When SrMgPO$_{4}$F [C2/c] is calculated with PBEsol0, the elastic-constant Debye temperature T$_{D}$ is 513.4 K.
We ran hybrid DFT (HSE06) on WRuCo$_{2}$ [P4/mmm] and found that its elastic-constant Debye temperature T$_{D}$ is 534.9 K.
We ran DFT (PBEsol) on YScCu$_{2}$ [P4/mmm] and found that its elastic-constant Debye temperature T$_{D}$ is 312.8 K.
We ran WC on CdHfN$_{2}$ [I4$_{1}$/amd] and found that its elastic-constant Debye temperature T$_{D}$ is 422.7 K.
We ran DFT (PBEsol) on Y$_{4}$CSeS$_{2}$ [P2/m] and found that its elastic-constant Debye temperature T$_{D}$ is 427.9 K.
We ran PET-OMAD-S (machine-learned potential) on BAl4As4Sb [Imm2] and found that its elastic-constant Debye temperature T$_{D}$ is 353.9 K.
When KScTe$_{2}$ [P6$_{3}$/mmc] is calculated with DFT (LDA), the elastic-constant Debye temperature T$_{D}$ is 228.0 K.
We ran DFT (PBEsol) on ZnSc$_{2}$SSe$_{3}$ [P1] and found that its elastic-constant Debye temperature T$_{D}$ is 169.3 K.
When Ti3RuCN3 [Pmm2] is calculated with DFT (PBEsol), the elastic-constant Debye temperature T$_{D}$ is 647.1 K.
When LuNi$_{4}$Sn [Cmmm] is calculated with hybrid DFT (HSE06), the elastic-constant Debye temperature T$_{D}$ is 345.8 K.
We ran DFT (PBEsol) on CaCu$_{3}$ [R-3m] and found that its elastic-constant Debye temperature T$_{D}$ is 298.4 K.
We ran DFT (r2SCAN) on MgLaAg2 [R-3m] and found that its elastic-constant Debye temperature T$_{D}$ is 208.3 K.
We ran PET-MAD-S 1.6 (machine-learned potential) on BaHOAt [C2/m] and found that its elastic-constant Debye temperature T$_{D}$ is 113.9 K.
Experimentally, InAs (zinc blende, F-43m) has a Debye temperature of 247 K. When InAs [P4$_{2}$/mnm] is calculated with DFT (r2SCAN), the elastic-constant Debye temperature T$_{D}$ is 153.1 K.
When TaHfC$_{2}$ [R3m] is calculated with DFT (PBEsol), the elastic-constant Debye temperature T$_{D}$ is 501.8 K.
We ran PBE0-1/3 on SnB$_{2}$ZrS$_{3}$O$_{3}$ [P1] and found that its elastic-constant Debye temperature T$_{D}$ is 301.9 K.
When InAl$_{3}$SbAs$_{3}$ [Pm] is calculated with MACE-MPA-0 (machine-learned potential), the elastic-constant Debye temperature T$_{D}$ is 290.9 K.
When HfZrC [P3m1] is calculated with DFT (PBEsol), the elastic-constant Debye temperature T$_{D}$ is 332.7 K.
We ran PET-OMat-S (machine-learned potential) on InGaAl3N5 [Imm2] and found that its elastic-constant Debye temperature T$_{D}$ is 666.6 K.
When VSiW [I4mm] is calculated with hybrid DFT (HSE06), the elastic-constant Debye temperature T$_{D}$ is 430.8 K.
When CuGe2Sb3 [Imm2] is calculated with DFT (PBEsol), the elastic-constant Debye temperature T$_{D}$ is 228.7 K.
When CsRb$_{3}$Cl$_{8}$ [Cm] is calculated with DFT (PBEsol), the elastic-constant Debye temperature T$_{D}$ is 119.9 K.
When Ta$_{2}$Nb$_{2}$CN$_{3}$ [Pmm2] is calculated with DFT (PBEsol), the elastic-constant Debye temperature T$_{D}$ is 642.9 K.
When BaSrCuAg [F-43m] is calculated with DFT (PBEsol), the elastic-constant Debye temperature T$_{D}$ is 176.8 K.